formula & symmetry & case & theory & remark & result & measured \\
\hline
Ac2GaN3 & C2/c & (010) surface & band alignment in G0W0 (on r²SCAN's bands) & about 1.3 eV more on a face of like energy & E_vac − E_VBM at the G0W0 level 3.02 eV; E_vac − E_CBM (G_0W_0) 0.33 eV & - \\
tetragonal NaAlO₂ & I4̄2d & - & r2SCAN & - & calculated direct gap E_g^dir 5.06 eV & - \\
orthorhombic Ag₂S & Cmcm & - & HSEsol & - & calculated bandgap 1.98 eV & Ag2S (α): band gap = 0.9 eV (bulk, approximate) \\
cubic Cu₆Zn₇Al₄Se₁₆ & I4̄3m & neutral Zn vacancy (V_Zn) & r2SCAN & - & change in net magnetic moment per vacancy 0.00 μ_B & - \\
triclinic AgAsSe₂ & P1̄ & - & PBEsol & - & calculated bandgap 0.56 eV & AgAsSe2 (rocksalt (B1), Fm-3m): band gap = 0.9 eV \\
tetragonal LaBiO₂Se & P4/mmm & - & r2SCAN & - & heat of formation -2.19 eV atom⁻¹ & - \\
rhombohedral Cu₃GeTa₃O₁₁ & R3̄c & - & r²SCAN+U & - & calculated direct gap E_g^dir 2.68 eV & - \\
monoclinic K₃TlTiO₂F₄ & Cm & - & DD-r²SCANH with spin-orbit coupling & - & difference between the lowest direct and fundamental band gaps (E_dir − E_g) in DD-r2SCANH 0.15 eV & - \\